According to r2SCAN+D3(BJ), an isolated sheet of Sb₄S₂SeTe₃ in Cm, No. 8 (layer number N = 1) has a formation enthalpy of -0.13 eV per atom. According to DFT-HSE06, Ti₄Nb₄Zn in I4/mmm, No. 139 (remark: doubtful: it includes the strain energy of another functional's geometry) has a formation enthalpy of 0.00 eV per atom. At the BLYP level, Cu₂NiAu₃Ag₃In₆ in R3, No. 146 (remark: doubtful: it includes the strain energy of another functional's geometry) shows a formation enthalpy of 0.06 eV per atom. At the PET-OMAD-S (machine-learned potential) level, Ag₆InSb in I4/mmm, No. 139 shows a formation enthalpy of 0.03 eV per atom. At the DFT-PBEsol level, ScPdAg in I4mm shows a formation enthalpy of -0.60 eV per atom. At the SevenNet-0 (machine-learned potential) level, CdSnO₃ (cadmium metastannate) in Pnma, No. 62 shows a formation enthalpy of -1.45 eV per atom. At the DFT-HSE06 level, Ti2MnSe3S3 in Cm (remark: doubtful: it includes the strain energy of another functional's geometry) shows a formation enthalpy of -1.09 eV per atom. According to HSE06+D3(BJ), TaSe₂ (tantalum diselenide) in R3̄m, No. 166 (remark: doubtful: it includes the strain energy of another functional's geometry) has a formation enthalpy of -0.87 eV per atom.